Calculated properties

GGA-PBEsol predicts that monoclinic CaSrGe2Se4 (space group P2/m) has a calculated smallest direct gap of 1.278 eV.
HSE gives tetragonal AuAgIr2Lu4C2 (space group I4/mmm) a density of states within about 0.2 eV of the Fermi level of 0.203 states/eV per atom.